{"formula": "orthorhombic Au3In", "sg": "Pmmn", "xc": "optB88-vdW", "density of states within about 0.2 eV of the Fermi level [states/eV per atom]": 0.312}
{"formula": "Ti2VGe2", "sg": "P4/mbm", "case": "(100) surface, 6.5 Å film", "xc": "DFT-r2SCAN", "density of states within about 0.2 eV of the Fermi level [states/eV per atom]": 0.520, "spin polarisation near the Fermi level [%]": -36.54, "largest spin moment on one atom [μB]": 2.230}
{"formula": "cubic Ga2NTa3 (001) surface", "sg": "P4_132", "case": "3.5 Å slab", "xc": "DFT-r2SCAN", "density of states within about 0.2 eV of the Fermi level [states/eV per atom]": 0.607}
{"formula": "monoclinic Au2Cu8Si (100) surface", "sg": "C2/m", "case": "6.3 Å slab", "xc": "DFT (LDA)", "density of states within about 0.2 eV of the Fermi level [states/eV per atom]": 0.362}